Relaxed structures from a DFT study of these cases:
- atomic S on the Si-terminated hexagonal MoSi2(10-11) surface; 1.4 S atoms/nm²
- subsurface interstitial S under the Si-terminated hexagonal MoSi2(10-11) surface; 1.4 S atoms/nm²
- inward diffusion of S at the Si-terminated hexagonal MoSi2(10-11) surface; 1.4 S atoms/nm²
- outward diffusion of S at the Si-terminated hexagonal MoSi2(10-11) surface; 1.4 S atoms/nm²
- the transition state for diffusion of S into the Si-terminated hexagonal MoSi2(10-11) surface; 1.4 S atoms/nm²

They can include metastable forms, forms that only their symmetry keeps from distorting, and reference structures, such as a clean host or a free molecule. Many lattices were held, and may come from another functional. Learned potentials proposed many of the starting structures, and made any amorphous part.

A slab (18 Mo, 1 S and 40 Si atoms), relaxed in rev-vdW-DF2 with the first 18 atoms held:
59
Lattice="8.0505 0 0 -2.6412 8.8361 0 0 0 23.8" pbc="T T F"
Si 4.406 2.539 5.5
Si 6.859 3.272 5.518
Si 3.085 6.957 5.5
Si 5.538 7.69 5.518
Si 1.932 0.578 6.096
Si 0.611 4.996 6.096
Mo 4.406 0.114 6.648
Si 6.879 0.835 6.639
Mo 3.085 4.532 6.648
Si 5.559 5.253 6.639
Mo 0.622 2.592 7.217
Mo -0.699 7.01 7.217
Si 3.085 2.107 7.795
Mo 5.548 2.862 7.786
Si 1.764 6.525 7.795
Mo 4.228 7.28 7.786
Si 0.632 0.189 8.338
Si -0.689 4.607 8.338
Si 5.5 0.476 8.896
Si 1.749 4.176 8.873
Si 4.18 4.899 8.894
Si 0.428 8.591 8.873
Si 7.309 2.183 9.499
Si 5.988 6.602 9.502
Si 4.202 2.444 10.045
Mo 1.73 1.718 10.068
Mo 0.41 6.141 10.07
Si 2.888 6.858 10.05
Mo 5.98 4.211 10.609
Mo 4.662 8.624 10.619
Mo 4.18 0.039 11.197
Si 0.407 3.707 11.203
Mo 2.87 4.47 11.193
Si -0.922 8.125 11.219
Si 5.955 1.783 11.741
Si 4.646 6.204 11.768
Si 0.349 1.352 12.321
Si -0.974 5.761 12.316
Si 2.82 2.097 12.372
Si 1.498 6.507 12.393
Si 4.607 3.835 13.035
Si 3.317 8.257 12.982
Mo -0.984 3.321 13.367
Mo -2.289 7.739 13.42
Si 1.492 4.072 13.518
Si 0.163 8.465 13.538
Mo 4.614 1.394 14.051
Mo 3.307 5.813 14.093
Mo 1.433 1.669 14.519
Mo 0.126 5.99 14.542
Si 7.075 0.911 14.796
Si 5.771 5.317 14.813
Si 3.237 3.38 15.17
Si 1.919 7.805 15.185
Si 5.831 3.048 15.734
Si 0.122 3.561 15.745
Si 4.515 7.486 15.776
Si -1.329 8.373 15.895
S 0.391 7.203 16.732

A slab (18 Mo, 1 S and 40 Si atoms), relaxed in rev-vdW-DF2 with the first 18 atoms held:
59
Lattice="8.0505 0 0 -2.6412 8.8361 0 0 0 23.8" pbc="T T F"
Si 4.406 2.539 5.5
Si 6.859 3.272 5.518
Si 3.085 6.957 5.5
Si 5.538 7.69 5.518
Si 1.932 0.578 6.096
Si 0.611 4.996 6.096
Mo 4.406 0.114 6.648
Si 6.879 0.835 6.639
Mo 3.085 4.532 6.648
Si 5.559 5.253 6.639
Mo 0.622 2.592 7.217
Mo -0.699 7.01 7.217
Si 3.085 2.107 7.795
Mo 5.548 2.862 7.786
Si 1.764 6.525 7.795
Mo 4.228 7.28 7.786
Si 0.632 0.189 8.338
Si -0.689 4.607 8.338
Si 5.5 0.476 8.894
Si 1.747 4.174 8.87
Si 4.178 4.895 8.892
Si 0.428 8.592 8.87
Si 7.311 2.181 9.5
Si 5.987 6.602 9.501
Si 4.202 2.441 10.044
Si 2.887 6.857 10.045
Mo 1.728 1.717 10.074
Mo 0.407 6.138 10.071
Mo 5.976 4.211 10.611
Mo 4.659 8.626 10.616
Mo 4.175 0.041 11.186
Si 0.397 3.707 11.213
Mo 2.859 4.459 11.18
Si -0.923 8.126 11.219
Si 5.962 1.772 11.739
Si 4.648 6.202 11.755
Si 0.355 1.343 12.345
Si -0.968 5.766 12.324
Si 2.807 2.094 12.393
Si 1.496 6.519 12.375
Si 4.603 3.815 12.984
Si 3.289 8.239 13.004
Mo -0.989 3.309 13.379
Mo -2.291 7.758 13.405
Si 1.49 4.045 13.525
Si 0.162 8.476 13.538
Mo 4.638 1.372 14.042
Mo 3.306 5.792 14.033
Mo 0.113 6.036 14.535
Mo 1.444 1.707 14.621
Si 7.069 0.919 14.755
Si 5.748 5.266 14.786
Si 3.297 3.399 15.158
Si 1.914 7.762 15.171
Si 0.119 3.662 15.749
Si 4.428 7.415 15.744
Si 5.833 3.001 15.776
Si -1.263 7.584 15.86
S 1.878 0.593 16.77

A slab (18 Mo, 1 S and 40 Si atoms), relaxed in rev-vdW-DF2 with the first 18 atoms held:
59
Lattice="8.0505 0 0 -2.6412 8.8361 0 0 0 23.8" pbc="T T F"
Si 4.406 2.539 5.5
Si 6.859 3.272 5.518
Si 3.085 6.957 5.5
Si 5.538 7.69 5.518
Si 1.932 0.578 6.096
Si 0.611 4.996 6.096
Mo 4.406 0.114 6.648
Si 6.879 0.835 6.639
Mo 3.085 4.532 6.648
Si 5.559 5.253 6.639
Mo 0.622 2.592 7.217
Mo -0.699 7.01 7.217
Si 3.085 2.107 7.795
Mo 5.548 2.862 7.786
Si 1.764 6.525 7.795
Mo 4.228 7.28 7.786
Si 0.632 0.189 8.338
Si -0.689 4.607 8.338
Si 5.5 0.477 8.893
Si 1.748 4.173 8.87
Si 4.177 4.895 8.894
Si 0.427 8.592 8.872
Si 7.311 2.184 9.5
Si 5.986 6.597 9.5
Si 4.204 2.443 10.047
Si 2.887 6.858 10.049
Mo 1.728 1.718 10.071
Mo 0.41 6.139 10.074
Mo 5.98 4.212 10.606
Mo 4.656 8.625 10.618
Mo 4.178 0.047 11.189
Si 0.402 3.706 11.214
Mo 2.862 4.46 11.181
Si -0.93 8.122 11.209
Si 5.967 1.779 11.738
Si 4.642 6.203 11.755
Si 0.355 1.342 12.332
Si -0.977 5.769 12.336
Si 2.816 2.102 12.388
Si 1.487 6.507 12.382
Si 4.61 3.824 13.009
Si 3.277 8.238 13.009
Mo -0.986 3.317 13.37
Mo -2.306 7.733 13.428
Si 1.479 4.057 13.536
Si 0.177 8.483 13.485
Mo 3.284 5.782 14.049
Mo 4.637 1.379 14.062
Mo 1.453 1.644 14.546
Mo 0.12 6.075 14.543
Si 7.105 0.971 14.768
Si 5.778 5.3 14.764
Si 3.257 3.356 15.164
Si 1.897 7.777 15.199
Si 4.358 7.469 15.666
Si 5.857 3.067 15.755
Si 0.153 3.61 15.76
Si -1.069 8.107 15.763
S 5.577 7.462 17.409

A slab (18 Mo, 1 S and 40 Si atoms), relaxed in rev-vdW-DF2 with the first 18 atoms held:
59
Lattice="8.0505 0 0 -2.6412 8.8361 0 0 0 23.8" pbc="T T F"
Si 4.406 2.539 5.5
Si 6.859 3.272 5.518
Si 3.085 6.957 5.5
Si 5.538 7.69 5.518
Si 1.932 0.578 6.096
Si 0.611 4.996 6.096
Mo 4.406 0.114 6.648
Si 6.879 0.835 6.639
Mo 3.085 4.532 6.648
Si 5.559 5.253 6.639
Mo 0.622 2.592 7.217
Mo -0.699 7.01 7.217
Si 3.085 2.107 7.795
Mo 5.548 2.862 7.786
Si 1.764 6.525 7.795
Mo 4.228 7.28 7.786
Si 0.632 0.189 8.338
Si -0.689 4.607 8.338
Si 5.502 0.489 8.888
Si 1.75 4.177 8.874
Si 4.186 4.891 8.899
Si 0.429 8.584 8.88
Si 7.337 2.2 9.468
Si 6.009 6.608 9.496
Si 2.877 6.865 10.035
Mo 1.73 1.712 10.069
Si 4.192 2.449 10.064
Mo 0.417 6.135 10.086
Mo 4.682 8.632 10.577
Mo 5.991 4.213 10.656
Mo 4.202 0.048 11.21
Si 0.418 3.702 11.248
Mo 2.865 4.456 11.187
Si -0.905 8.129 11.255
Si 6.065 1.764 11.614
Si 4.627 6.324 11.702
Si 0.348 1.307 12.382
Si 2.805 2.003 12.357
Si -0.957 5.8 12.367
Si 1.504 6.502 12.397
Si 4.712 4.19 12.902
Si 3.207 8.236 13.179
Mo -0.926 3.326 13.45
Mo 5.711 7.773 13.429
Si 1.614 4.024 13.535
Si 0.306 8.582 13.643
S 4.961 2.203 13.737
Mo 3.328 5.789 14.111
Mo 0.139 6.09 14.548
Mo 1.493 1.623 14.587
Si 5.83 5.253 14.946
Si 7.191 0.869 15.027
Si 1.934 7.595 15.415
Si 3.114 3.446 15.481
Mo 4.668 1.265 15.7
Si 0.355 3.763 15.756
Si 4.57 7.27 15.848
Si -1.09 8.099 15.758
Si 6.164 3.231 16.185

A slab (18 Mo, 1 S and 40 Si atoms), relaxed in rev-vdW-DF2 with the first 18 atoms held:
59
Lattice="8.0505 0 0 -2.6412 8.8361 0 0 0 23.8" pbc="T T F"
Si 4.406 2.539 5.5
Si 6.859 3.272 5.518
Si 3.085 6.957 5.5
Si 5.538 7.69 5.518
Si 1.932 0.578 6.096
Si 0.611 4.996 6.096
Mo 4.406 0.114 6.648
Si 6.879 0.835 6.639
Mo 3.085 4.532 6.648
Si 5.559 5.253 6.639
Mo 0.622 2.592 7.217
Mo -0.699 7.01 7.217
Si 3.085 2.107 7.795
Mo 5.548 2.862 7.786
Si 1.764 6.525 7.795
Mo 4.228 7.28 7.786
Si 0.632 0.189 8.338
Si -0.689 4.607 8.338
Si 5.498 0.472 8.891
Si 1.746 4.174 8.876
Si 4.179 4.892 8.895
Si 0.423 8.594 8.863
Si 7.312 2.187 9.499
Si 5.987 6.6 9.503
Si 4.207 2.445 10.04
Si 2.885 6.854 10.041
Mo 1.728 1.723 10.072
Mo 0.402 6.134 10.074
Mo 5.983 4.208 10.627
Mo 4.652 8.627 10.627
Mo 4.162 0.037 11.157
Si 0.407 3.719 11.227
Mo 2.867 4.459 11.191
Si -0.923 8.122 11.223
Si 5.971 1.776 11.728
Si 4.663 6.192 11.756
Si 0.4 1.38 12.283
Si -0.967 5.762 12.349
Si 2.841 2.091 12.393
Si 1.478 6.477 12.37
Si 3.247 8.166 12.891
Si 4.621 3.814 13.016
Mo -0.97 3.318 13.411
Mo -2.307 7.79 13.421
Si 0.209 8.5 13.544
Si 1.523 4.07 13.567
Mo 4.733 1.356 14
Mo 3.358 5.818 14.053
Mo 1.434 1.649 14.55
Mo 0.126 6.1 14.551
S 7.16 0.822 14.684
Si 5.816 5.306 14.755
Si 3.285 3.317 15.228
Si 1.962 7.718 15.184
Si 0.13 3.721 15.772
Si 4.582 7.267 15.824
Si -1.13 8.035 15.762
Si 5.737 3.053 15.859
Si 5.726 0.577 16.546

A slab (18 Mo, 1 S and 40 Si atoms), relaxed in rev-vdW-DF2 with the first 18 atoms held:
59
Lattice="8.0505 0 0 -2.6412 8.8361 0 0 0 23.8" pbc="T T F"
Si 4.406 2.539 5.5
Si 6.859 3.272 5.518
Si 3.085 6.957 5.5
Si 5.538 7.69 5.518
Si 1.932 0.578 6.096
Si 0.611 4.996 6.096
Mo 4.406 0.114 6.648
Si 6.879 0.835 6.639
Mo 3.085 4.532 6.648
Si 5.559 5.253 6.639
Mo 0.622 2.592 7.217
Mo -0.699 7.01 7.217
Si 3.085 2.107 7.795
Mo 5.548 2.862 7.786
Si 1.764 6.525 7.795
Mo 4.228 7.28 7.786
Si 0.632 0.189 8.338
Si -0.689 4.607 8.338
Si 5.516 0.504 8.9
Si 1.725 4.191 8.883
Si 4.128 4.822 8.906
Si 0.439 8.601 8.911
Si 5.994 6.369 9.071
Si 7.322 2.211 9.51
Si 2.883 6.923 10
Mo 1.753 1.753 10.1
Si 4.248 2.482 10.06
Mo 0.467 6.142 10.158
Mo 6.045 4.254 10.606
Mo 4.687 8.673 10.673
Mo 4.282 0.098 11.223
Si 0.479 3.695 11.235
Mo 2.92 4.486 11.216
S -1.796 6.75 11.212
Si -0.714 8.712 11.591
Si 5.998 1.852 11.783
Si 4.131 6.457 11.999
Si 0.313 1.433 12.497
Si 2.906 2.221 12.478
Si 1.586 6.693 12.508
Si -0.522 5.533 12.568
Si 4.692 3.959 13.079
Si 3.411 8.461 13.271
Mo -2.187 7.825 13.423
Mo -0.932 3.387 13.45
Si 1.594 4.14 13.69
Si 0.294 8.577 13.85
Mo 4.709 1.5 14.121
Mo 3.4 5.901 14.204
Mo 1.534 1.753 14.651
Mo 0.244 6.18 14.704
Si 5.878 5.402 14.917
Si 7.183 1.109 15.14
Si 3.383 3.413 15.283
Si 2.073 7.876 15.407
Si 4.576 7.602 15.841
Si 5.882 3.143 15.877
Si 0.222 3.68 15.866
Si -1.15 8.134 15.866

A slab (18 Mo, 1 S and 40 Si atoms), relaxed in rev-vdW-DF2 with the first 18 atoms held:
59
Lattice="8.0505 0 0 -2.6412 8.8361 0 0 0 23.8" pbc="T T F"
Si 4.406 2.539 5.5
Si 6.859 3.272 5.518
Si 3.085 6.957 5.5
Si 5.538 7.69 5.518
Si 1.932 0.578 6.096
Si 0.611 4.996 6.096
Mo 4.406 0.114 6.648
Si 6.879 0.835 6.639
Mo 3.085 4.532 6.648
Si 5.559 5.253 6.639
Mo 0.622 2.592 7.217
Mo -0.699 7.01 7.217
Si 3.085 2.107 7.795
Mo 5.548 2.862 7.786
Si 1.764 6.525 7.795
Mo 4.228 7.28 7.786
Si 0.632 0.189 8.338
Si -0.689 4.607 8.338
Si 5.509 0.463 8.891
Si 1.753 4.177 8.865
Si 4.184 4.896 8.889
Si 0.428 8.599 8.863
Si 7.314 2.189 9.479
Si 5.993 6.595 9.49
Si 4.192 2.455 10.014
Si 2.902 6.874 10.048
Mo 1.715 1.709 10.106
Mo 0.419 6.124 10.069
Mo 5.991 4.2 10.628
Mo 4.697 8.655 10.623
Mo 4.181 0.033 11.173
Si 0.422 3.77 11.191
Mo 2.882 4.463 11.177
Si -0.882 8.074 11.19
Si 5.896 1.791 11.706
Si 4.666 6.198 11.743
S 0.38 1.36 12.314
Si -0.958 5.755 12.34
Si 2.92 2.134 12.375
Si 1.507 6.494 12.375
Si 4.659 3.839 13.016
Si 3.287 8.215 13.013
Mo -0.933 3.262 13.375
Mo -2.297 7.777 13.359
Si 0.217 8.469 13.545
Si 1.528 4.086 13.553
Mo 4.679 1.371 13.977
Mo 3.366 5.798 14.072
Mo 1.459 1.653 14.463
Mo 0.12 6.074 14.536
Si 7.135 0.9 14.734
Si 5.817 5.307 14.775
Si 3.289 3.337 15.185
Si 1.928 7.705 15.217
Si 0.139 3.636 15.747
Si -1.166 8.06 15.732
Si 5.785 2.966 15.817
Si 4.557 7.413 15.767
Si 5.619 0.53 16.614

A slab (18 Mo, 1 S and 40 Si atoms), relaxed in rev-vdW-DF2 with the first 18 atoms held:
59
Lattice="8.0505 0 0 -2.6412 8.8361 0 0 0 23.8" pbc="T T F"
Si 4.406 2.539 5.5
Si 6.859 3.272 5.518
Si 3.085 6.957 5.5
Si 5.538 7.69 5.518
Si 1.932 0.578 6.096
Si 0.611 4.996 6.096
Mo 4.406 0.114 6.648
Si 6.879 0.835 6.639
Mo 3.085 4.532 6.648
Si 5.559 5.253 6.639
Mo 0.622 2.592 7.217
Mo -0.699 7.01 7.217
Si 3.085 2.107 7.795
Mo 5.548 2.862 7.786
Si 1.764 6.525 7.795
Mo 4.228 7.28 7.786
Si 0.632 0.189 8.338
Si -0.689 4.607 8.338
Si 5.503 0.486 8.897
Si 1.754 4.159 8.91
Si 4.186 4.906 8.884
Si 0.431 8.608 8.868
Si -1.979 6.619 9.39
Si 7.341 2.19 9.49
Si 2.864 6.887 10.029
Mo 1.752 1.742 10.105
Si 4.193 2.459 10.056
Mo 0.428 6.111 10.078
Mo 6.005 4.202 10.568
Mo 4.69 8.627 10.64
Mo 4.162 0.038 11.187
Si 0.432 3.706 11.255
Mo 2.926 4.523 11.32
Si -0.905 8.095 11.256
Si 4.875 6.221 11.46
Si 5.946 1.869 11.695
Si 0.357 1.35 12.357
Si -1.023 5.616 12.437
Si 1.3 6.485 12.351
Si 2.831 2.063 12.454
Si 3.387 8.54 12.872
S 3.449 6.31 13.243
Mo 7.028 3.274 13.428
Si 4.512 3.754 13.422
Mo 5.72 7.622 13.452
Si 0.212 8.4 13.585
Si 1.558 4.03 13.702
Mo 4.641 1.245 14.142
Mo 1.396 1.55 14.571
Mo 0.199 5.981 14.6
Si 7.102 0.71 14.979
Si 5.96 5.236 14.967
Mo 3.523 5.456 15.321
Si 1.923 7.699 15.386
Si 3.161 2.986 15.535
Si 5.791 2.817 15.834
Si 0.121 3.567 15.803
Si -1.044 8.041 15.77
Si 4.731 7.507 16.143

A slab (18 Mo, 1 S and 40 Si atoms), relaxed in rev-vdW-DF2 with the first 18 atoms held:
59
Lattice="8.0505 0 0 -2.6412 8.8361 0 0 0 23.8" pbc="T T F"
Si 4.406 2.539 5.5
Si 6.859 3.272 5.518
Si 3.085 6.957 5.5
Si 5.538 7.69 5.518
Si 1.932 0.578 6.096
Si 0.611 4.996 6.096
Mo 4.406 0.114 6.648
Si 6.879 0.835 6.639
Mo 3.085 4.532 6.648
Si 5.559 5.253 6.639
Mo 0.622 2.592 7.217
Mo -0.699 7.01 7.217
Si 3.085 2.107 7.795
Mo 5.548 2.862 7.786
Si 1.764 6.525 7.795
Mo 4.228 7.28 7.786
Si 0.632 0.189 8.338
Si -0.689 4.607 8.338
Si 0.427 8.615 8.65
Si 5.52 0.49 8.936
Si 1.754 4.204 8.873
Si 4.176 4.824 8.914
Si 5.992 6.463 9.259
Si 7.343 2.206 9.514
Mo 1.745 1.748 10.062
Si 4.301 2.438 10.094
Mo 0.507 6.17 10.143
Si 2.994 6.821 10.09
Mo 4.669 8.652 10.631
Mo 6.046 4.235 10.674
S -0.095 8.557 10.786
Mo 2.885 4.399 11.214
Si 0.464 3.659 11.295
Si -1.552 7.195 11.329
Mo 4.592 0.058 11.482
Si 6.164 1.85 11.801
Si 4.524 6.08 11.979
Si 0.496 1.25 12.415
Si 2.975 2.103 12.516
Si -0.745 5.545 12.634
Si 1.618 6.495 12.564
Si 4.756 3.794 13.171
Si 3.44 8.209 13.319
Mo -0.841 3.255 13.5
Mo -2.201 7.671 13.567
Si 1.628 3.999 13.657
Si 0.317 8.414 13.705
Mo 4.765 1.342 14.225
Mo 3.439 5.723 14.219
Mo 1.595 1.585 14.637
Mo 0.284 6.006 14.754
Si 7.253 0.883 14.975
Si 5.912 5.318 15.035
Si 3.379 3.296 15.301
Si 2.046 7.748 15.398
Si 5.983 3.022 15.884
Si 0.301 3.522 15.887
Si 4.627 7.431 15.945
Si -1.037 7.972 15.929

A slab (18 Mo, 1 S and 40 Si atoms), relaxed in rev-vdW-DF2 with the first 18 atoms held:
59
Lattice="8.0505 0 0 -2.6412 8.8361 0 0 0 23.8" pbc="T T F"
Si 4.406 2.539 5.5
Si 6.859 3.272 5.518
Si 3.085 6.957 5.5
Si 5.538 7.69 5.518
Si 1.932 0.578 6.096
Si 0.611 4.996 6.096
Mo 4.406 0.114 6.648
Si 6.879 0.835 6.639
Mo 3.085 4.532 6.648
Si 5.559 5.253 6.639
Mo 0.622 2.592 7.217
Mo -0.699 7.01 7.217
Si 3.085 2.107 7.795
Mo 5.548 2.862 7.786
Si 1.764 6.525 7.795
Mo 4.228 7.28 7.786
Si 0.632 0.189 8.338
Si -0.689 4.607 8.338
Si 5.491 0.467 8.902
Si 1.75 4.175 8.868
Si 4.186 4.905 8.894
Si 0.413 8.591 8.876
Si 7.297 2.177 9.499
Si 6.002 6.629 9.528
Si 4.199 2.447 10.039
Si 2.884 6.858 10.048
Mo 1.716 1.729 10.062
Mo 0.41 6.12 10.069
Mo 5.97 4.213 10.621
Mo 4.67 8.62 10.62
Mo 4.199 0.053 11.143
Si 0.39 3.706 11.195
Mo 2.856 4.455 11.182
Si -0.869 8.149 11.315
Si 5.964 1.768 11.74
Si 4.641 6.211 11.739
Si 0.337 1.337 12.323
Si -0.964 5.778 12.317
Si 2.809 2.002 12.361
Si 1.452 6.568 12.381
Si 4.566 3.757 12.968
Si 3.223 8.228 13.033
Mo 7.04 3.335 13.392
Mo 5.711 7.741 13.421
Si 1.463 4.048 13.484
Mo 3.271 5.77 14.013
Mo 4.571 1.339 14.108
S -0.05 8.429 14.423
Mo 1.425 1.696 14.537
Mo 0.087 6.004 14.583
Si 5.706 5.274 14.663
Si 7.089 0.843 14.774
Si 3.229 3.41 15.147
Si 2.28 7.622 15.499
Si 5.819 2.981 15.725
Si 0.133 3.564 15.73
Si 4.663 7.285 15.813
Si 0.156 7.861 16.674
Si -1.447 6.019 16.843

A slab (18 Mo, 1 S and 40 Si atoms), relaxed in rev-vdW-DF2 with the first 18 atoms held:
59
Lattice="8.0505 0 0 -2.6412 8.8361 0 0 0 23.8" pbc="T T F"
Si 4.406 2.539 5.5
Si 6.859 3.272 5.518
Si 3.085 6.957 5.5
Si 5.538 7.69 5.518
Si 1.932 0.578 6.096
Si 0.611 4.996 6.096
Mo 4.406 0.114 6.648
Si 6.879 0.835 6.639
Mo 3.085 4.532 6.648
Si 5.559 5.253 6.639
Mo 0.622 2.592 7.217
Mo -0.699 7.01 7.217
Si 3.085 2.107 7.795
Mo 5.548 2.862 7.786
Si 1.764 6.525 7.795
Mo 4.228 7.28 7.786
Si 0.632 0.189 8.338
Si -0.689 4.607 8.338
Si 0.417 8.605 8.634
Si 5.524 0.492 8.943
Si 1.756 4.199 8.891
Si 4.184 4.822 8.918
Si 5.993 6.48 9.31
Si 7.311 2.216 9.515
Mo 1.669 1.792 10
Si 4.291 2.416 10.13
Mo 0.515 6.179 10.146
Si 3.006 6.813 10.098
Mo 4.691 8.645 10.629
Mo 6.056 4.229 10.673
S -0.014 8.704 10.777
Mo 2.929 4.401 11.242
Si 0.482 3.679 11.275
Si -1.442 7.34 11.333
Mo 4.661 0.052 11.531
Si 6.2 1.85 11.815
Si 4.602 6.1 11.944
Si 0.527 1.267 12.388
Si 3.04 2.073 12.496
Si -0.747 5.565 12.592
Si 1.648 6.491 12.561
Si 4.79 3.789 13.173
Si 3.485 8.189 13.358
Mo -0.804 3.258 13.504
Si 1.663 3.991 13.625
Mo -2.157 7.661 13.565
Si 0.366 8.404 13.71
Mo 3.473 5.71 14.218
Mo 4.818 1.336 14.27
Mo 1.633 1.573 14.615
Mo 0.311 5.992 14.732
Si 7.297 0.892 14.968
Si 5.946 5.295 15.02
Si 3.398 3.296 15.285
Si 2.079 7.721 15.415
Si 6.04 3.017 15.899
Si 0.358 3.521 15.872
Si 4.67 7.421 15.942
Si -0.995 7.963 15.925

A slab (18 Mo, 1 S and 40 Si atoms), relaxed in rev-vdW-DF2 with the first 18 atoms held:
59
Lattice="8.0505 0 0 -2.6412 8.8361 0 0 0 23.8" pbc="T T F"
Si 4.406 2.539 5.5
Si 6.859 3.272 5.518
Si 3.085 6.957 5.5
Si 5.538 7.69 5.518
Si 1.932 0.578 6.096
Si 0.611 4.996 6.096
Mo 4.406 0.114 6.648
Si 6.879 0.835 6.639
Mo 3.085 4.532 6.648
Si 5.559 5.253 6.639
Mo 0.622 2.592 7.217
Mo -0.699 7.01 7.217
Si 3.085 2.107 7.795
Mo 5.548 2.862 7.786
Si 1.764 6.525 7.795
Mo 4.228 7.28 7.786
Si 0.632 0.189 8.338
Si -0.689 4.607 8.338
Si 5.506 0.47 8.878
Si 1.749 4.181 8.874
Si 4.176 4.896 8.898
Si 0.433 8.587 8.86
Si 7.341 2.181 9.483
Si 5.989 6.6 9.497
Si 4.234 2.441 9.996
Si 2.875 6.866 10.04
Mo 1.776 1.738 10.142
Mo 0.397 6.121 10.07
Mo 5.973 4.214 10.631
Mo 4.667 8.629 10.59
Mo 4.204 0.001 11.134
Si 0.37 3.728 11.231
Mo 2.838 4.447 11.207
Si -0.916 8.125 11.197
Si 5.953 1.803 11.671
Si 4.637 6.218 11.736
Si -0.97 5.777 12.346
Si 0.25 1.312 12.362
S 2.728 2.215 12.4
Si 1.501 6.507 12.362
Si 4.686 3.919 13.042
Si 3.278 8.281 13.016
Mo -0.965 3.303 13.411
Mo -2.308 7.783 13.365
Si 0.193 8.419 13.497
Si 1.458 4.147 13.659
Mo 4.508 1.447 13.81
Mo 3.332 5.856 14.053
Mo 1.553 1.706 14.566
Mo 0.084 6.11 14.567
Si 7.109 0.991 14.8
Si 5.768 5.39 14.791
Si 3.344 3.491 15.215
Si 1.93 7.781 15.272
Si -1.216 8.045 15.719
Si 0.019 3.6 15.826
Si 4.477 7.564 15.755
Si 5.621 2.779 15.877
Si 3.759 1.032 16.28

A slab (18 Mo, 1 S and 40 Si atoms), relaxed in rev-vdW-DF2 with the first 18 atoms held:
59
Lattice="8.0505 0 0 -2.6412 8.8361 0 0 0 23.8" pbc="T T F"
Si 4.406 2.539 5.5
Si 6.859 3.272 5.518
Si 3.085 6.957 5.5
Si 5.538 7.69 5.518
Si 1.932 0.578 6.096
Si 0.611 4.996 6.096
Mo 4.406 0.114 6.648
Si 6.879 0.835 6.639
Mo 3.085 4.532 6.648
Si 5.559 5.253 6.639
Mo 0.622 2.592 7.217
Mo -0.699 7.01 7.217
Si 3.085 2.107 7.795
Mo 5.548 2.862 7.786
Si 1.764 6.525 7.795
Mo 4.228 7.28 7.786
Si 0.632 0.189 8.338
Si -0.689 4.607 8.338
Si 5.518 0.453 8.911
Si 1.739 4.211 8.88
Si 4.2 4.892 8.899
Si 0.436 8.595 8.91
Si 6.011 6.588 9.484
Si 7.215 2.224 9.55
Mo 1.526 1.807 9.913
Si 4.272 2.506 10.017
Mo 0.459 6.163 10.116
Si 2.967 6.812 10.062
Mo 4.737 8.644 10.642
Mo 6.029 4.238 10.678
Mo 2.926 4.462 11.244
Si -0.919 8.013 11.222
Si 0.452 3.711 11.301
Mo 1.853 8.742 11.339
S 2.824 1.315 11.59
Si 4.709 6.263 11.79
Si 6.031 1.823 11.871
Si -0.853 5.777 12.432
Si 0.343 1.345 12.476
Si 1.622 6.497 12.493
Si 3.107 2.648 13.148
Si 4.902 4.08 13.094
Si 3.438 8.241 13.219
Mo -0.872 3.349 13.507
Mo -2.17 7.761 13.457
Si 1.478 4.168 13.722
Si 0.314 8.498 13.756
Mo 3.426 5.808 14.201
Mo 4.83 1.368 14.318
Mo 1.54 1.671 14.74
Mo 0.225 6.107 14.674
Si 7.237 0.93 14.967
Si 5.899 5.385 15.044
Si 2.081 7.772 15.349
Si 3.351 3.426 15.535
Si 5.945 3.125 15.908
Si 0.234 3.648 15.92
Si 4.62 7.466 15.868
Si -1.09 8.043 15.882

A slab (18 Mo, 1 S and 40 Si atoms), relaxed in rev-vdW-DF2 with the first 18 atoms held:
59
Lattice="8.0505 0 0 -2.6412 8.8361 0 0 0 23.8" pbc="T T F"
Si 4.406 2.539 5.5
Si 6.859 3.272 5.518
Si 3.085 6.957 5.5
Si 5.538 7.69 5.518
Si 1.932 0.578 6.096
Si 0.611 4.996 6.096
Mo 4.406 0.114 6.648
Si 6.879 0.835 6.639
Mo 3.085 4.532 6.648
Si 5.559 5.253 6.639
Mo 0.622 2.592 7.217
Mo -0.699 7.01 7.217
Si 3.085 2.107 7.795
Mo 5.548 2.862 7.786
Si 1.764 6.525 7.795
Mo 4.228 7.28 7.786
Si 0.632 0.189 8.338
Si -0.689 4.607 8.338
Si 5.506 0.473 8.9
Si 1.749 4.166 8.88
Si 4.181 4.907 8.889
Si 0.43 8.596 8.874
Si 7.329 2.191 9.498
Si 6.016 6.619 9.468
Si 4.196 2.448 10.036
Mo 1.736 1.716 10.086
Mo 0.409 6.131 10.067
Si 2.871 6.866 10.064
Mo 6.004 4.214 10.576
Mo 4.669 8.631 10.655
Mo 4.185 0.038 11.186
Mo 2.88 4.464 11.209
Si -0.903 8.121 11.248
Si 0.415 3.71 11.256
Si 4.743 6.18 11.615
Si 5.944 1.909 11.702
Si 0.363 1.38 12.366
Si 2.825 2.084 12.399
Si -0.975 5.725 12.382
Si 1.484 6.42 12.356
Si 3.394 8.612 12.9
Si 4.518 3.824 13.202
Mo 7.028 3.355 13.43
Mo -2.246 7.749 13.445
Si 0.294 8.442 13.535
Si 1.63 4.164 13.647
S 3.643 6.623 13.733
Mo 4.65 1.367 14.113
Mo 1.453 1.671 14.549
Mo 0.173 6.04 14.586
Si 7.146 0.833 14.956
Si 5.878 5.28 15.032
Si 3.249 3.16 15.428
Si 1.8 7.854 15.48
Mo 3.366 5.666 15.692
Si 0.226 3.68 15.759
Si -0.964 8.181 15.755
Si 5.878 2.859 15.851
Si 4.848 7.638 16.181
